1. bare β-Si3N4(0001), Cl atom (bonded to Si, and to Si of the surface; Cl-Si 2.48 Å, Cl-surface Si 2.08 Å) of intact adsorbed Si2Cl6, coverage 0.67 per nm²: PBEsol ΔSCF on r2SCAN+rVV10 geometries (remark: its lab check passed, but had no case like this; the surface is metastable, as it has a lower form; partly dissociated, with a bond stretched by over 18%; at best metastable, as a reacted form is lower) BE(Cl 2p3/2) relative to E_vac of the surface prior to adsorption (single-line experimental calibration) 205.48 eV
2. 4H-SiC (P63mc), N on C's site next to Ti on Si's site, 4H polytype, charge 0, spin 1/2, on the hexagonal site of C and the quasi-cubic site of Si, about Cs symmetry, nucleus: C with 3 Si at 1.83 to 1.85 Å and 1 Ti at 2.02 Å, 2.02 Å from the atom with the most spin, mean of 2 alike: HSE06 smallest-magnitude principal component of the carbon-13 HFC tensor -8.93 MHz, A(¹³C) principal value (second largest in magnitude) -10.2 MHz, ¹³C hyperfine tensor eigenvalue with the largest absolute value -11.2 MHz, core polarisation term of the ¹³C isotropic HFCC 2.22 MHz